DFT results

Calculations on the reaction Mg-O + HF → Mg-F + H-O of one molecule with one Mg-O bond in amorphous phase of MgAl2O4 (at one 2.01 Å bond picked for a low transition state, with the attacked Mg bonded to 5 O, and the leaving O to 2 Al and 1 Mg at angles of 98° and 151° to the bond, before the molecule comes) with r2SCAN+rVV10 (remark: a learned potential made the glass) yield a net atomic charge on the attacked Mg (Bader) of 1.69 e and a Bader charge of the leaving oxygen of -1.66 e.

Calculations on the reaction Mg-O + H2 → Mg-H + H-O of one molecule with one Mg-O bond in amorphous phase of MgSiO3 (site: 2.03 Å Mg–O bond (typical), attacked Mg CN 5 (O), leaving O with 1 Si and 2 Mg neighbours at 121° and 124° to the bond, end point of the reaction) with r2SCAN+rVV10 (remark: a learned potential made the glass; other bonds change too) yield a net atomic charge on the attacked Mg (Bader) of 1.67 e, a Bader charge of the leaving oxygen of -1.58 e, a net atomic charge of the molecule's attacking H from Bader analysis of -0.74 e and a Bader charge on the transferred H atom of 0.67 e.